Simulation summary

Within r2SCAN+rVV10, the (201) surface of antipolar orthorhombic (Pbca) Hf0.5Zr0.5O2 (long axis a, with water at a chemical potential of -1.0 eV from a free molecule's energy at 0 K, lowest termination found) (remark: not checked against measurements) is found to have a θ_H2O of 8.0 H2O per nm².